Relaxed structures from a DFT study of interstitial H near the interface of SiO2 on the polar faces of Al0.25Ga0.75N

They can include metastable forms and reference structures, such as a clean host or a free molecule. Learned potentials proposed many of the starting structures, and made any amorphous part.

A periodic cell (Al20Ga59H7N75O73Si33, charge -1), relaxed in r2SCAN:
267
Lattice="11.4786 0 0 -0.4415 11.4701 0 0.8757 -0.6175 24.9292" pbc="T T T"
N 8.492 7.202 0.483
N 2.346 8.776 0.59
N 4.614 11.067 0.636
N 9.397 4.154 0.68
N 6.248 4.872 0.749
N 0.152 6.437 0.739
N 3.24 5.689 0.783
N 5.449 8.01 0.836
N 10.777 9.56 0.833
N 1.887 0.385 0.872
N 10.389 1.133 0.928
N 7.229 1.897 0.871
N 1.026 3.369 0.852
N 7.8 10.346 0.858
N 4.132 2.694 0.98
Ga 8.026 5.415 1.231
Ga 10.293 7.711 1.23
Ga 3.742 0.846 1.329
Ga 11.15 4.686 1.339
Al 5.011 6.189 1.323
Ga 1.912 7.017 1.336
Ga 7.232 8.543 1.335
Ga 4.098 9.311 1.305
Al 1.092 10.023 1.268
Ga 6.79 0.084 1.36
Ga 9.018 2.389 1.394
Al 9.509 10.854 1.428
Al 0.612 1.632 1.454
Ga 5.917 3.167 1.498
Ga 2.771 3.959 1.451
N 8.039 5.454 3.24
N 10.281 7.723 3.224
N 1.104 9.98 3.219
N 6.783 0.09 3.32
N 3.729 0.854 3.311
N 0.635 1.64 3.325
N 8.981 2.403 3.348
N 11.172 4.682 3.295
N 5.008 6.212 3.282
N 1.969 7.003 3.321
N 7.181 8.494 3.292
N 4.112 9.237 3.304
N 9.457 10.796 3.311
N 5.915 3.203 3.421
N 2.807 3.988 3.39
Ga 1.953 0.319 3.881
Ga 10.333 1.124 3.924
Ga 9.39 4.211 3.918
Al 6.319 4.982 3.909
Al 3.275 5.743 3.917
Ga 0.162 6.476 3.885
Ga 8.524 7.223 3.897
Al 5.434 7.981 3.864
Al 2.382 8.759 3.907
Ga 10.792 9.502 3.864
Ga 7.675 10.279 3.924
Ga 4.582 11.026 3.941
Ga 7.216 1.876 3.967
Ga 4.128 2.652 3.952
Ga 1.031 3.43 3.954
N 1.943 0.342 5.837
N 6.334 4.974 5.819
N 3.241 5.755 5.83
N 5.425 8.024 5.793
N 2.405 8.74 5.841
N 10.779 9.514 5.823
N 10.325 1.114 5.868
N 7.199 1.842 5.912
N 4.122 2.651 5.901
N 0.997 3.444 5.892
N 9.446 4.215 5.876
N 0.186 6.449 5.87
N 8.532 7.245 5.861
N 7.632 10.315 5.89
N 4.608 11.015 5.913
Al 1.931 6.981 6.425
Al 6.774 0.092 6.49
Ga 3.704 0.843 6.484
Ga 0.621 1.623 6.475
Ga 8.988 2.4 6.455
Ga 5.906 3.191 6.486
Ga 2.786 3.96 6.457
Al 11.184 4.697 6.457
Ga 8.085 5.463 6.516
Ga 5.02 6.247 6.502
Ga 10.309 7.744 6.463
Ga 7.183 8.507 6.495
Al 4.15 9.255 6.451
Ga 1.059 10.034 6.461
Ga 9.439 10.783 6.451
N 11.187 4.669 8.347
N 1.935 6.96 8.335
N 6.769 0.112 8.391
N 3.677 0.888 8.447
N 0.655 1.58 8.425
N 8.985 2.388 8.381
N 2.815 3.92 8.399
N 10.284 7.775 8.416
N 4.187 9.233 8.374
N 1.072 10.098 8.433
N 9.448 10.772 8.395
N 5.872 3.232 8.45
N 8.042 5.446 8.478
N 5.069 6.248 8.508
N 7.142 8.484 8.47
Al 4.123 2.68 8.94
Ga 0.122 6.465 8.943
Ga 2.388 8.763 8.912
Ga 10.316 1.107 8.977
Ga 7.215 1.915 9.023
Ga 1.037 3.394 9.04
Ga 9.422 4.168 9.023
Ga 3.283 5.685 9.031
Ga 7.667 10.284 9.001
Ga 4.568 11.044 9.024
Al 1.961 0.372 9.05
Al 6.327 4.955 9.137
Ga 8.522 7.243 9.105
Ga 10.786 9.54 9.077
Al 5.43 8.01 9.151
N 4.091 2.732 10.78
N 10.307 1.124 10.886
N 9.439 4.107 10.939
N 0.158 6.492 10.871
N 2.368 8.69 10.851
N 7.701 10.294 10.923
N 1.993 0.392 11.005
N 7.262 1.921 10.977
N 0.999 3.313 10.991
N 3.21 5.724 11.024
N 4.538 11.026 11.022
N 6.321 4.938 11.105
N 8.544 7.246 11.05
N 10.835 9.581 11.083
Al 1.882 6.957 11.174
N 5.349 8.083 11.152
Ga 6.8 0.118 11.517
Ga 3.804 1.003 11.493
Ga 11.205 4.678 11.525
Ga 9.441 10.834 11.531
Al 0.556 1.545 11.567
Al 9.025 2.372 11.562
Ga 5.826 3.087 11.576
Ga 1.186 10.051 11.578
Ga 2.755 3.896 11.658
Ga 8.167 5.412 11.665
Ga 10.338 7.743 11.746
Ga 7.226 8.543 11.685
Al 3.948 9.338 11.653
Ga 4.978 6.22 11.806
O 5.086 1.996 13.031
O 2.658 9.751 13.1
O 11.72 0.968 13.19
H 2.805 3.792 13.178
O 6.956 -0.059 13.287
O 9.31 2.136 13.257
O 11.394 5.148 13.266
H 10.544 7.86 13.26
O 8.698 5.267 13.383
O 7.54 8.916 13.454
O 4.977 6.055 13.638
O 9.097 11.041 13.752
Si 10.301 1.088 13.967
Si 7.513 10.412 14.036
Si 10.088 5.249 14.192
Si 5.215 2.298 14.636
O 3.27 7.718 14.64
Si 2.992 9.3 14.675
O 6.386 3.446 14.764
O 4.381 10.082 14.876
Si 4.133 6.375 14.975
O 3.738 2.731 15.14
O 10.16 4.012 15.225
O 10.099 6.563 15.178
O 2.993 5.244 15.261
O 5.639 1.044 15.547
O 10.629 1.469 15.503
O 6.917 10.473 15.551
O 1.159 3.245 15.69
Si 2.695 3.754 15.83
O 1.864 9.579 15.799
Si 5.375 10.938 15.824
O 7.749 5.61 15.888
Si 11.071 2.965 16.017
Si 7.121 4.096 16.065
O 5.035 6.601 16.344
Si 8.943 6.687 16.285
O 8.621 8.284 16.504
O 10.885 9.7 16.607
O 8.135 3.029 16.737
O 5.92 4.287 17.142
Si 0.927 9.405 17.133
Si 9.448 9.423 17.33
O 4.873 10.596 17.307
O 2.993 3.766 17.397
O 10.624 3.08 17.581
O 8.58 10.77 17.61
Si 5.573 5.777 17.675
O 9.455 6.201 17.743
O 0.991 7.918 17.824
Si 9.065 2.986 18.078
O 1.401 10.522 18.227
O 6.905 6.296 18.493
O 4.37 5.635 18.732
Si 3.108 4.611 18.751
O 9.861 8.94 18.823
Si 5.339 -0.398 18.852
Si 8.444 0.061 18.948
O 8.882 1.606 18.874
O 1.793 5.544 18.91
Si 8.419 5.803 18.929
O 4.46 0.959 19.028
O 6.866 -0.01 19.133
O 8.571 4.188 19.062
Si 1.338 7.074 19.199
O 4.398 9.798 19.72
Si 1.654 -0.372 19.754
O 3.348 3.449 19.836
O 2.089 1.173 19.942
O 2.579 7.855 19.852
Si 3.567 1.861 20.062
O 11.144 10.919 20.147
O 11.559 6.903 20.227
Si 9.929 9.864 20.168
O 8.611 10.781 20.249
O 8.898 6.523 20.284
Si 3.241 9.11 20.635
O 2.091 10.242 20.798
Si 10.189 7.146 21.052
O 10.055 8.743 21.299
O 4.35 1.83 21.464
O 5.785 -0.291 22.136
O 3.706 8.574 22.061
Si 5.251 1.145 22.605
O 10.115 6.5 22.56
O 5.286 4.274 23.094
O 6.415 1.995 23.346
O 11.452 4.321 23.284
O 7.435 6.308 23.345
O 1.656 7.276 23.257
O 6.047 8.528 23.334
O 1.596 0.664 23.423
O 10.275 1.92 23.366
O 8.756 4.052 23.361
O 2.738 4.607 23.436
Si 3.001 8.142 23.511
O 8.737 8.38 23.548
O 8.149 -0.574 23.59
O 4.317 6.788 23.592
Ga 5.979 10.289 23.568
O 10.316 10.374 23.608
Ga 6.959 3.786 23.688
Ga 1.213 5.565 23.706
Si 8.954 6.804 23.664
O 2.375 9.722 23.723
O 4.145 0.696 23.766
Si 10.201 3.465 23.784
Ga 11.336 0.586 23.876
Si 4.18 5.116 23.895
Si 2.807 -0.173 24.028
Si 6.067 7.083 23.997
Si 8.852 9.889 24.014
H 5.838 5.674 24.49
H 11.618 9.009 24.738
H 8.052 1.257 24.775
H 1.969 2.783 24.758
H 5.08 2.109 24.893

A periodic cell (Al20Ga59H7N75O73Si33, charge -1), relaxed in r2SCAN:
267
Lattice="11.4786 0 0 -0.4415 11.4701 0 0.8757 -0.6175 24.9292" pbc="T T T"
N 8.512 7.202 0.497
N 2.291 8.86 0.453
N 6.19 4.931 0.641
N 0.203 6.43 0.645
N 4.618 11.055 0.611
N 9.401 4.173 0.672
N 5.449 7.949 0.755
N 7.79 10.342 0.843
N 1.866 0.416 0.887
N 10.37 1.14 0.936
N 7.221 1.922 0.858
N 1.029 3.39 0.855
N 10.761 9.575 0.855
N 4.127 2.679 0.99
Ga 7.999 5.414 1.214
Ga 10.328 7.7 1.207
Ga 3.742 0.845 1.343
Ga 11.165 4.715 1.331
Ga 1.908 7.056 1.326
Ga 7.232 8.534 1.339
Ga 4.092 9.293 1.25
Al 1.054 10.073 1.325
Ga 6.788 0.103 1.355
Ga 9.009 2.411 1.404
Al 5.012 6.192 1.438
Al 0.587 1.665 1.485
Ga 5.899 3.215 1.453
Ga 2.784 3.972 1.46
N 3.253 5.777 1.46
Al 9.487 10.863 1.451
N 8.045 5.452 3.22
N 10.265 7.732 3.199
N 1.096 10.021 3.231
N 6.777 0.103 3.308
N 3.73 0.846 3.312
N 0.61 1.649 3.343
N 11.175 4.705 3.285
N 1.873 7.114 3.349
N 7.176 8.52 3.281
N 4.103 9.229 3.253
N 9.446 10.807 3.322
N 8.976 2.415 3.35
N 5.917 3.229 3.39
N 2.787 3.914 3.427
N 5.122 6.255 3.35
Al 3.255 5.769 3.611
Ga 1.946 0.354 3.9
Ga 10.319 1.133 3.942
Ga 9.4 4.224 3.914
Al 6.344 4.987 3.945
Ga 0.142 6.502 3.906
Ga 8.513 7.229 3.881
Al 5.445 8.003 3.897
Al 2.369 8.796 3.93
Ga 10.781 9.505 3.868
Ga 7.667 10.296 3.931
Ga 4.578 11.022 3.932
Ga 7.204 1.898 3.959
Ga 4.132 2.657 3.958
Ga 1.025 3.44 3.972
N 3.235 5.773 5.739
N 1.939 0.359 5.848
N 6.344 4.972 5.84
N 8.525 7.256 5.848
N 5.424 8.054 5.808
N 10.775 9.523 5.823
N 10.319 1.123 5.881
N 7.197 1.849 5.905
N 4.133 2.654 5.907
N 0.984 3.455 5.907
N 9.443 4.225 5.874
N 0.17 6.459 5.882
N 2.41 8.774 5.853
N 7.628 10.324 5.892
N 4.607 11.023 5.904
Ga 2.794 3.999 6.406
Al 1.944 6.981 6.38
Al 6.771 0.103 6.491
Ga 3.705 0.856 6.488
Ga 0.617 1.64 6.485
Ga 8.981 2.413 6.457
Ga 5.906 3.195 6.499
Al 11.18 4.707 6.467
Ga 8.086 5.475 6.524
Ga 4.987 6.249 6.451
Ga 10.302 7.752 6.468
Ga 7.181 8.515 6.504
Al 4.149 9.272 6.47
Ga 1.055 10.048 6.469
Ga 9.434 10.793 6.457
N 1.935 6.968 8.315
N 6.766 0.119 8.393
N 0.652 1.587 8.434
N 8.98 2.396 8.385
N 2.816 3.93 8.376
N 11.182 4.677 8.356
N 10.278 7.782 8.421
N 4.186 9.245 8.387
N 1.066 10.106 8.441
N 9.441 10.78 8.401
N 3.675 0.893 8.451
N 5.873 3.234 8.46
N 8.044 5.456 8.484
N 5.065 6.255 8.49
N 7.142 8.491 8.478
Al 4.117 2.69 8.936
Ga 0.127 6.474 8.935
Ga 2.384 8.764 8.907
Ga 10.312 1.117 8.98
Ga 7.212 1.919 9.033
Ga 1.045 3.406 9.03
Ga 9.419 4.175 9.03
Ga 3.282 5.693 9.012
Ga 7.66 10.291 9.01
Ga 4.566 11.053 9.036
Al 1.96 0.38 9.053
Al 6.321 4.965 9.128
Ga 8.52 7.249 9.116
Al 5.427 8.009 9.147
Ga 10.779 9.546 9.078
N 4.088 2.735 10.782
N 10.303 1.129 10.89
N 9.437 4.109 10.945
N 0.159 6.497 10.87
N 2.365 8.696 10.854
N 7.694 10.297 10.934
N 1.992 0.397 11.011
N 7.259 1.921 10.989
N 1 3.317 10.986
N 3.21 5.728 11.017
N 4.537 11.029 11.031
N 6.32 4.939 11.101
N 8.541 7.249 11.062
N 10.827 9.583 11.084
Al 1.884 6.96 11.171
N 5.348 8.082 11.155
Ga 6.795 0.121 11.537
Ga 3.806 1.007 11.503
Ga 11.206 4.681 11.519
Ga 9.436 10.838 11.53
Al 0.553 1.551 11.568
Al 9.022 2.376 11.57
Ga 5.822 3.09 11.577
Ga 1.177 10.055 11.556
Ga 2.754 3.902 11.654
Ga 8.163 5.412 11.67
Ga 10.338 7.744 11.749
Ga 7.221 8.544 11.696
Al 3.949 9.338 11.662
Ga 4.978 6.218 11.8
O 5.079 1.974 13.04
O 2.708 9.732 13.122
O 11.714 0.97 13.19
H 2.806 3.796 13.175
O 6.945 -0.061 13.311
O 9.303 2.132 13.266
O 11.386 5.133 13.267
H 10.546 7.856 13.264
O 8.688 5.255 13.393
O 7.524 8.917 13.471
O 4.996 6.02 13.634
O 9.091 11.037 13.763
Si 10.295 1.082 13.969
Si 7.506 10.412 14.056
Si 10.082 5.23 14.194
Si 5.21 2.256 14.649
O 3.289 7.678 14.64
Si 3.02 9.26 14.691
O 6.387 3.396 14.787
Si 4.156 6.339 14.971
O 4.403 10.025 14.955
O 3.733 2.698 15.148
O 10.157 3.996 15.234
O 10.099 6.54 15.189
O 3.01 5.216 15.262
O 10.628 1.453 15.508
O 5.608 1.005 15.585
O 6.931 10.475 15.583
O 1.157 3.231 15.691
Si 2.696 3.731 15.829
O 1.884 9.519 15.816
O 7.759 5.567 15.91
Si 5.384 10.906 15.888
Si 11.07 2.947 16.02
Si 7.128 4.052 16.082
O 5.061 6.564 16.342
Si 8.951 6.649 16.304
O 8.633 8.247 16.535
O 10.921 9.635 16.66
O 8.142 2.985 16.754
O 5.932 4.249 17.164
Si 0.972 9.359 17.164
O 2.986 3.751 17.399
Si 9.472 9.372 17.365
O 4.909 10.554 17.386
O 10.631 3.054 17.589
O 8.618 10.727 17.648
Si 5.593 5.748 17.678
O 9.47 6.163 17.761
O 1.066 7.897 17.907
Si 9.076 2.951 18.091
O 1.46 10.494 18.236
O 6.922 6.267 18.505
O 4.382 5.621 18.73
Si 3.134 4.583 18.755
O 8.895 1.571 18.892
Si 8.432 5.765 18.945
O 9.873 8.883 18.861
Si 4.947 10.984 18.947
Si 8.486 0.021 18.984
O 1.822 5.507 18.962
O 8.582 4.151 19.078
O 6.915 -0.09 19.207
O 4.504 0.863 19.153
Si 1.383 7.032 19.273
Si 1.702 -0.408 19.758
O 3.404 3.405 19.815
O 4.472 9.697 19.836
O 2.097 1.148 19.941
O 2.615 7.787 19.993
Si 3.575 1.827 20.091
Si 9.969 9.817 20.196
O 11.203 10.845 20.164
O 8.915 6.483 20.304
O 11.584 6.857 20.275
O 8.676 10.764 20.29
Si 3.272 9.061 20.74
O 2.158 10.234 20.814
Si 10.203 7.105 21.076
O 10.08 8.7 21.332
O 4.265 1.853 21.543
O 5.809 -0.234 22.137
O 5.68 4.452 22.342
O 3.614 8.57 22.26
Si 5.225 1.171 22.633
O 10.121 6.461 22.585
O 2.82 4.968 22.689
Si 4.343 4.831 23.159
O 6.013 8.544 23.229
O 8.83 4.117 23.334
O 11.565 4.257 23.299
O 1.468 7.374 23.299
O 10.225 1.929 23.364
O 6.321 2.087 23.393
O 7.438 6.255 23.447
O 1.558 0.902 23.507
Ga 7.006 3.872 23.519
O 8.716 8.351 23.545
Ga 1.318 5.562 23.586
Si 2.653 8.399 23.586
O 2.008 9.899 23.64
Ga 5.982 10.307 23.56
O 10.321 10.376 23.595
O 7.718 10.877 23.56
Si 8.982 6.774 23.7
O 4.136 0.645 23.778
Si 10.247 3.478 23.781
O 4.771 6.299 23.809
Ga 11.291 0.606 23.894
Si 6.141 7.152 23.937
Si 8.859 9.871 24.002
Si 2.713 -0.04 24.065
H 4.271 3.793 24.214
H 8.068 1.288 24.762
H 1.926 2.721 24.761
H 11.596 9.051 24.762
H 5.081 2.12 24.907

A periodic cell (Al20Ga59H7N75O73Si33, net moment 1 μB), relaxed in r2SCAN:
267
Lattice="11.4786 0 0 -0.4415 11.4701 0 0.8757 -0.6175 24.9292" pbc="T T T"
N 2.311 8.838 0.44
N 8.53 7.213 0.513
N 4.634 11.081 0.569
N 9.424 4.178 0.71
N 0.187 6.442 0.721
N 5.427 7.962 0.707
N 7.235 1.947 0.832
N 3.319 5.744 0.789
N 10.77 9.584 0.846
N 7.79 10.363 0.835
N 1.887 0.416 0.859
N 10.386 1.151 0.93
N 4.171 2.731 0.894
N 1.065 3.399 0.861
N 6.302 5.038 0.955
Ga 10.329 7.73 1.236
Ga 4.103 9.33 1.214
Ga 6.796 0.125 1.329
Ga 3.763 0.884 1.266
Ga 8.127 5.467 1.335
Ga 1.935 7.043 1.287
Ga 7.234 8.55 1.316
Al 1.071 10.072 1.286
Ga 9.024 2.413 1.409
Ga 2.818 3.985 1.446
Ga 11.182 4.699 1.358
Al 9.496 10.875 1.436
Al 0.61 1.664 1.46
Ga 5.933 3.22 1.453
Al 5 6.267 1.475
N 10.3 7.745 3.219
N 4.122 9.256 3.226
N 1.123 10.004 3.202
N 6.79 0.123 3.286
N 3.745 0.89 3.257
N 0.645 1.663 3.323
N 11.196 4.707 3.303
N 8.076 5.483 3.298
N 5.017 6.263 3.347
N 1.988 7.038 3.277
N 7.178 8.514 3.267
N 9.462 10.817 3.31
N 8.992 2.429 3.353
N 5.931 3.245 3.383
N 2.832 4.017 3.375
Ga 1.975 0.353 3.87
Ga 10.342 1.145 3.933
Ga 4.153 2.678 3.941
Ga 9.422 4.227 3.95
Al 6.343 5.006 3.939
Al 3.272 5.772 3.936
Ga 0.182 6.503 3.888
Ga 8.543 7.263 3.918
Al 5.443 8.033 3.896
Al 2.401 8.785 3.893
Ga 10.803 9.526 3.868
Ga 7.675 10.309 3.916
Ga 4.588 11.056 3.905
Ga 7.221 1.907 3.959
Ga 1.055 3.45 3.957
N 1.96 0.363 5.819
N 6.345 4.996 5.831
N 3.246 5.778 5.833
N 5.435 8.059 5.801
N 2.423 8.762 5.82
N 10.795 9.536 5.817
N 10.338 1.134 5.868
N 7.208 1.864 5.899
N 4.138 2.672 5.883
N 1.015 3.464 5.888
N 9.464 4.234 5.892
N 0.203 6.473 5.863
N 8.544 7.277 5.868
N 7.64 10.338 5.875
N 4.616 11.035 5.878
Al 1.942 7.007 6.435
Al 6.781 0.114 6.483
Ga 3.718 0.865 6.479
Ga 0.637 1.641 6.477
Ga 8.998 2.416 6.463
Ga 5.917 3.209 6.496
Ga 2.801 3.977 6.463
Al 11.205 4.717 6.467
Ga 8.101 5.487 6.526
Ga 5.029 6.272 6.511
Ga 10.326 7.769 6.473
Ga 7.196 8.537 6.51
Al 4.158 9.285 6.46
Ga 1.076 10.058 6.46
Ga 9.45 10.803 6.452
N 1.945 6.981 8.335
N 6.777 0.127 8.382
N 3.689 0.906 8.435
N 0.669 1.594 8.422
N 8.994 2.401 8.383
N 5.883 3.246 8.449
N 2.828 3.936 8.398
N 11.203 4.687 8.351
N 10.299 7.791 8.42
N 4.195 9.254 8.373
N 1.085 10.117 8.427
N 9.458 10.785 8.39
N 8.055 5.463 8.479
N 5.078 6.266 8.506
N 7.152 8.502 8.474
Al 4.134 2.694 8.947
Ga 2.397 8.781 8.924
Ga 10.329 1.12 8.979
Ga 7.224 1.927 9.029
Ga 1.05 3.408 9.045
Ga 9.435 4.182 9.025
Ga 3.291 5.703 9.037
Ga 0.136 6.482 8.957
Ga 7.676 10.303 9.007
Ga 4.576 11.064 9.033
Al 1.977 0.389 9.058
Al 6.338 4.969 9.138
Ga 8.535 7.259 9.112
Ga 10.799 9.558 9.085
Al 5.438 8.028 9.156
N 4.1 2.743 10.781
N 10.317 1.133 10.884
N 9.449 4.115 10.936
N 0.171 6.502 10.884
N 2.377 8.703 10.857
N 7.709 10.305 10.925
N 2.009 0.406 11.01
N 7.268 1.928 10.982
N 1.007 3.322 10.99
N 3.218 5.736 11.024
N 4.545 11.037 11.021
N 6.33 4.944 11.098
N 8.555 7.255 11.053
N 10.846 9.592 11.086
Al 1.893 6.97 11.194
N 5.357 8.091 11.15
Ga 6.807 0.124 11.524
Ga 3.822 1.02 11.529
Ga 11.213 4.684 11.53
Ga 9.45 10.844 11.54
Al 0.566 1.552 11.571
Al 9.035 2.381 11.562
Ga 5.832 3.094 11.578
Ga 1.196 10.067 11.592
Ga 2.763 3.906 11.656
Ga 8.174 5.418 11.663
Ga 7.233 8.55 11.683
Al 3.958 9.35 11.657
Ga 4.989 6.225 11.803
Ga 10.347 7.755 11.757
O 5.055 1.95 13.023
O 2.656 9.763 13.108
O 11.722 0.961 13.187
H 2.813 3.792 13.174
O 6.951 -0.062 13.295
O 9.313 2.131 13.255
O 11.385 5.13 13.277
H 10.548 7.865 13.272
O 8.686 5.245 13.383
O 7.537 8.912 13.453
O 4.994 6.017 13.628
O 9.097 11.034 13.735
Si 10.301 1.079 13.961
Si 7.512 10.407 14.035
Si 10.074 5.223 14.196
Si 5.182 2.242 14.636
O 3.254 7.671 14.571
Si 2.987 9.255 14.667
O 6.361 3.381 14.757
Si 4.125 6.34 14.947
O 4.39 10.003 14.89
O 3.708 2.689 15.133
O 10.134 3.986 15.231
O 2.983 5.211 15.227
O 10.079 6.534 15.184
O 10.615 1.44 15.502
O 5.581 0.983 15.555
O 6.923 10.463 15.553
O 1.131 3.224 15.677
Si 2.669 3.73 15.805
O 1.864 9.497 15.806
Si 5.369 10.882 15.833
O 7.727 5.56 15.884
Si 11.048 2.937 16.017
Si 7.095 4.047 16.054
O 5.011 6.577 16.327
Si 8.918 6.639 16.287
O 8.591 8.233 16.516
O 10.884 9.607 16.631
O 8.104 2.979 16.732
O 5.887 4.252 17.123
Si 0.931 9.325 17.141
Si 9.435 9.357 17.343
O 4.89 10.507 17.319
O 2.954 3.763 17.374
O 10.595 3.037 17.582
O 8.581 10.713 17.626
Si 5.554 5.748 17.651
O 9.432 6.15 17.746
O 1.026 7.858 17.875
Si 9.035 2.936 18.071
O 1.408 10.449 18.224
O 6.883 6.255 18.481
Si 3.104 4.579 18.736
O 4.354 5.615 18.718
O 9.835 8.869 18.84
O 8.842 1.557 18.871
Si 8.39 5.749 18.922
Si 4.898 10.959 18.868
Si 8.434 0.005 18.955
O 4.434 0.834 19.036
O 1.795 5.496 18.981
O 8.539 4.135 19.059
O 6.857 -0.098 19.169
Si 1.333 7.022 19.26
Si 1.649 -0.426 19.731
O 4.407 9.666 19.732
O 2.021 1.143 19.847
O 3.378 3.386 19.783
Si 3.511 1.79 19.988
O 2.535 7.804 19.999
Si 9.915 9.797 20.178
O 11.162 10.812 20.17
O 8.859 6.457 20.292
O 11.526 6.842 20.25
O 8.623 10.748 20.263
Si 3.241 9.079 20.703
O 2.144 10.273 20.802
Si 10.148 7.083 21.055
O 10.01 8.678 21.317
O 4.2 1.74 21.439
O 5.618 -0.489 22.027
O 3.617 8.593 22.216
Si 5.154 0.976 22.465
Ga 7.033 3.478 22.555
O 10.082 6.429 22.565
O 6.439 1.751 23.035
O 6.145 8.597 23.168
O 11.46 4.289 23.306
O 1.571 7.255 23.256
O 10.216 1.924 23.384
O 2.841 4.619 23.41
O 7.445 6.259 23.442
O 8.185 -0.573 23.524
O 1.563 0.869 23.481
O 8.676 3.992 23.497
O 4.75 6.505 23.511
Si 2.692 8.353 23.543
Ga 6.01 10.339 23.497
O 5.524 4.044 23.592
O 8.767 8.348 23.582
O 10.339 10.376 23.601
O 4.134 0.608 23.731
Ga 1.257 5.506 23.701
Si 8.981 6.767 23.704
O 1.996 9.837 23.659
Si 10.173 3.469 23.815
Ga 11.299 0.61 23.879
Si 4.303 4.991 23.924
Si 6.175 7.202 23.855
Si 2.711 -0.081 24.028
Si 8.869 9.882 23.988
H 8.094 1.324 24.735
H 5.121 2.217 24.809
H 1.98 2.777 24.765
H 11.589 9.057 24.754
H 7.149 4.423 24.865
